Simulation summary

According to RPBE//rev-vdW-DF2, the reaction Ru(cyclo[CCHCHCHCHCH])(chd)* → Ru(chd)* + cyclo[CCHCHCHCHCH]* on Ru/Si-terminated CsCl-type RuSi(110) (chd: 1,3-cyclohexadiene) (remark: this method puts whole depositions too far uphill) has a reaction energy with each species adsorbed separately of -0.03 eV. At the ωB97M-V//r2SCAN+rVV10 level, the reaction O-H* + butanal → O-(butanal·H)* on methylated amorphous SiO2 (a model of SiOCH), with 2.8 Si-CH3 and 1.4 OH per nm² (1.45 nm² cell) (remark: not checked against measurements; one patch of a glass that a learned potential made; the slab may have a lower form) shows a reaction energy from the separated reactants to the adsorbed products of -0.85 eV.